| Compound | Space group | System | Functional | Remark | Result | observed |
|---|---|---|---|---|---|---|
| orthorhombic ZnHg2Te3 | Imm2 | - | r2SCAN meta-GGA | doubtful: the gap is so narrow that the bands may be inverted | hole mass (harmonic mean over directions) 0.057 m_e | - |
| HfTiSe4 | P-3m1 | neutral Hf interstitial, 24-atom cell, from the pure elements | rev-vdW-DF2 | doubtful: it includes the strain energy of another functional's geometry | formation energy -1.41 eV | - |
| C | Fd-3m | (111) surface, 16.4 Å film, hydrogen-capped | rSCAN | - | electron affinity 0.59 eV | - |
| monoclinic ordered Si0.5Ge0.5 | Cm | neutral V_Ge (site 6 of 6), 36 atoms/cell | DFT-LDA | - | calculated gap between filled and empty levels 0.000 eV | - |
| monoclinic ordered W0.5Mo0.5STe | Cm | - | GGA-PBEsol | doubtful: it includes the strain energy of another functional's geometry | formation energy -0.47 eV per atom | - |
| SiO2 | Pna21 | (100) surface, 10.2 Å film | HSE06 hybrid DFT | - | ionization potential 8.00 eV | SiO2 (amorphous): ionisation energy = 9.4 eV |
| wurtzite AlN | P63mc | (10-10) surface, 13.5 Å film | GGA-PBEsol | - | surface energy 2.32 J/m² | - |
| Ge7Si | P3m1 | Mn substituting for Si, 1 in 4 | PET-OMat-S (machine-learned potential) | - | substitution energy 1.58 eV | - |
| trigonal SnCSi | P3m1 | In_Sn (4-fold site), 1 of 8 replaced | GGA-PBEsol | - | lattice constant a 3.617 Å; lattice constant c 9.080 Å; mean distance from the doped site to its 4 nearest neighbours 2.240 Å; change in volume per atom -0.221 % | - |
| trigonal gallium monophosphide (GaP) | P3m1 | Si_Ga, +0.75% biaxial strain in the (0001) plane, 1/18 doping | GGA-PBE | doubtful: the moment doesn't fit the electron count, so bands are partly filled on this k-mesh | calculated widest gap near the Fermi level 0.971 eV; calculated gap between filled and empty levels 0.000 eV | undoped GaP (zincblende, F-43m): band gap = 2.25 eV (indirect) |
| orthorhombic Zr2LaNaO6 | Cmmm | - | r2SCAN meta-GGA | - | formation energy -3.42 eV per atom | - |
| rhombohedral AlInCTe(11-20) | R3m | thickness t = 7.7 Å | DFT-LDA | - | ionization potential 4.93 eV | - |